At the GGA-PBE level, GaAlP2 in P-4m2 shows a C33 of 124.6 GPa, a C44 of 62.21 GPa, a polycrystalline Poisson's ratio ν (Hill average) of 0.244, a Vickers hardness (empirical model) of 7.396 GPa, a polycrystalline longitudinal sound velocity of 6.773 km s⁻¹ and a S-wave velocity of the polycrystalline material of 3.940 km s⁻¹.
At the GGA-PBEsol level, In3Sc2N5 in R-3m shows a C33 of 349.9 GPa and a C44 of 90.78 GPa.